First-principles data

Na2RuO4 (space group P21/c); r2SCAN shifted to the HSE06 gap; refractive index at long wavelengths 2.14; electronic permittivity 4.59; refractive index at 589 nm 2.32; birefringence at long wavelengths 0.139; birefringence at 589 nm 0.310; onset of direct absorption at 1 per μm 2.51 eV